Computed values

According to PET-OMAD-S (machine-learned potential), SnGe₂CSi₈ [C2, #5] has a polycrystalline shear modulus in the Voigt-Reuss-Hill approximation of 48.47 GPa, a Young's modulus E in the Hill approximation of 123.3 GPa, an ω_max(Γ) of the simulation cell of 598.2 1/cm, a formation energy referenced to the C2221 phases of SnGeSi₄ and GeCSi₄ of 70.09 meV/atom, a Poisson's ratio (Hill) of 0.272 and a Vickers hardness HV from an empirical formula of 7.319 GPa.
At the PET-OMAD-S (machine-learned potential) level, ordered Ta₀.₂₅Nb₀.₇₅ [Fm3̄m, #225] shows an isotropic aggregate VS of 1.386 km/s and a Debye temperature derived from elastic moduli of 180.4 K.